First-principles data

With optB88-vdW//rev-vdW-DF2, we obtain for the AlH(CH3)2Cl* + Cu* → AlH(CH3)Cl* + Cu(CH3)* step on Al/Cu-terminated θ-phase CuAl2(101) (remark: this method puts whole depositions too far uphill; a bond is so stretched that an adsorbate may be little more than its pieces) a ΔE of reaction with adsorbates at infinite separation of 0.24 eV.
Calculations on an In atom (neighbours O at 2.05, 2.05, 2.13, 2.13 and 2.48 Å; nearest metal Zn at 3.21 Å; 3.12 Å from the defect) at interstitial H (charge +1; as a hydroxyl; nearest metals Zn at 2.3 Å, Zn at 2.4 Å, In at 2.7 Å, Zn at 2.9 Å and In at 2.9 Å) in a-In-Zn-O (cation ratio In:Zn = 2:1) with r2SCAN ΔSCF (remark: not checked against measurements; a learned potential made the glass; without the cell's charged background, about 0.2 eV higher per unit of positive charge) yield a ΔBE(In 3d) relative to the In mean in the defect-free film of 0.06 eV.
With DFT-r2SCAN, we obtain for a Ga atom (bonded to 4 O; to 5 O without the defect; 3.77 Å from the defect) at interstitial H (charge -1; as H on metal; nearest metals Zn at 1.7 Å, In at 2.0 Å, Ga at 3.0 Å, In at 3.3 Å and Zn at 3.4 Å) in amorphous indium gallium zinc oxide with an atomic ratio of In:Ga:Zn = 3:2:1 (remark: not checked against measurements; a learned potential made the glass; usually not the lowest form at this charge; includes a lasting rearrangement of the glass; without the cell's charged background, about 0.2 eV higher per unit of positive charge; with the core hole its sign may differ) a Ga 1s BE shift (initial state only) vs. mean Ga BE of the defect-free film of -0.09 eV and a ΔE_B(Ga 1s, initial state) with respect to the same site in the defect-free cell of 0.07 eV.
With DFT-r2SCAN, we obtain for a Ge vacancy near the interface in a HfO2/SiO2/Si0.75Ge0.25(001) stack, Si0.75Ge0.25 strained to Si (7.3 Å into the Si0.75Ge0.25 from interface 4, the lower (001) face of Si0.75Ge0.25 against SiO2, at a site bonded to 1 Ge + 3 Si, Fermi level at the VBM of Si0.75Ge0.25, against Ge) (remark: one site in one model; a nearby site is lower; a lower state of another sort isn't counted; not checked against measurements) a defect formation energy in charge state +2 of 3.85 eV.
With r2SCAN+rVV10, we obtain for the band of the Si-O stretch of OH bonded to Si (mixed with the bend of OH bonded to Si; motion of the slab's own bonds; the lower in wavenumber of 2 such; one mode per cell) at the reacting site before the step Zr-O-H* + Hf(NMe2)4 → Zr-O-Hf(NMe2)3* + HNMe2 (earlier: ZrCl4 binds at O-H and loses Cl as HCl, then H2O replaces the grafted group's Cl with OH, releasing HCl (three times)) on α-cristobalite SiO2(101) with 4.9 single silanols per nm² (1.6 nm² cell) (remark: not checked against measurements) an IR intensity per cell from the dynamic dipole normal to the surface of 53 km/mol.
With LAK on r2SCAN geometries, we obtain for a Ga atom (bonded to 5 O; to 4 O without the defect; 2.60 Å from the defect) at interstitial H (charge +1; as a hydroxyl; nearest metals Ga at 2.3 Å, Ga at 2.6 Å, Ga at 2.7 Å, Ga at 3.1 Å and Ga at 3.3 Å) in a-Ga-Zn-O (cation ratio Ga:Zn = 2:1) (remark: such values missed their lab check; a learned potential made the glass; includes a lasting rearrangement of the glass) a ⁷¹Ga C_Q of -23.9 MHz.
Calculations on the gas-phase oxygen transfer RhCl(PF3)2 + N2O → RhOCl(PF3)2 + N2 with PW6B95-D3(BJ)//ωB97X-D3(BJ) (remark: the same calculation in ωB97M-V missed its lab check on transition metals' reaction enthalpies; a species has a lower, rearranged form) yield an enthalpy change of the reaction at 298 K of -51.5 kJ/mol.
Calculations on a Mg–vacancy defect pair (Mg_Al–V_Al) in wurtzite aluminium nitride (P6_3mc, hexagonal) (charge -1, spin 3/2, about Cs symmetry, nucleus: N with 3 Al at 1.84 Å, 3.23 Å from the atom with the most spin) with DFT-HSE06 yield an a_iso(¹⁴N) of 9.40 MHz, a nitrogen-14 anisotropic hyperfine parameter (A∥ − a)/2 of 5.47 MHz, a ¹⁴N nuclear quadrupole coupling constant of 2.02 MHz, an EFG asymmetry parameter η of 0.00, an atomic spin population (Voronoi partitioning) of 0.348 electrons and a spin-up minus spin-down s occupation in the atom's PAW sphere of 0.014 electrons.
Calculations on N2H4 adsorbed on Mo(110) precovered with 1.1 C6H6 per nm² (1.75 nm² cell) with RPBE//rev-vdW-DF2 (remark: the same calculation in rev-vdW-DF2 missed its lab check on clean surfaces) yield an E_ads (negative if bound) of -0.63 eV.
With detailed balance with unit sticking on optB88-vdW//rev-vdW-DF2, we obtain for SiF3N(CH3)2* on Si-terminated Mo5Si3(110) (remark: the same calculation in rev-vdW-DF2 missed its lab check on binding energies) a log10 of the desorption rate constant in s⁻¹ at 200 °C of 10.8, a log10 of the desorption rate constant in s⁻¹ at 300 °C of 11.7 and a log10 of the desorption rate constant in s⁻¹ at 400 °C of 12.3.
Calculations on Ar in an interstitial position (Ar_i) in titanium disilicide (TiSi2) (Cmcm, orthorhombic) (alternative low-energy site, Ar kicks out a host Si atom and occupies its site, coordinated by 2 Ti and 7 Si, 0.69 Å from the nearest ideal Si position, with host Si displaced off-lattice) with PBEsol on rescaled r2SCAN geometries (remark: not checked against measurements; the lowest interstitial has a host atom off its site, which may take a high barrier to reach; the small cell strains the interstitial, raising its energy) yield a relative energy E_rel with respect to the site most favoured by r2SCAN (Ar with 2 Ti and 7 Si neighbours, host Si pushed off its lattice site, no zero-point correction) of 0.14 eV.
With r2SCAN on HSE06 geometries, we obtain for a Ga–H defect pair (Ga_Hf–H_i) in hafnium zirconate (HfZrO4) (Pc, monoclinic) (polar orthorhombic phase, Hf and Zr in alternate (001) planes, charge -1, spin 1/2, about C1 symmetry, nucleus: O with 1 Hf at 1.98 Å and 1 Zr at 2.04 Å, 2.47 Å from the atom with the most spin) (remark: this charge is never the stable one; in a test radical the isotropic part was over 25% off the all-electron value) a ¹⁷O Fermi contact term of -45.3 MHz and a ¹⁷O dipolar hyperfine coupling T (A∥ = a_iso + 2T) of -5.52 MHz.